Simulation summary

MnPdAl₂ (P4/mmm)
functional: r²SCAN
3d orbital population per Mn atom (occupied states): 5.8
centre of gravity of the occupied Mn 3d states with respect to the Fermi energy: -2.79 eV
4d orbital population per Pd atom (occupied states): 9.3
centre of gravity of the occupied Pd 4d states with respect to the Fermi energy: -4.22 eV
3p orbital population per Al atom (occupied states): 2.3
centre of gravity of the occupied Al 3p states with respect to the Fermi energy: -4.07 eV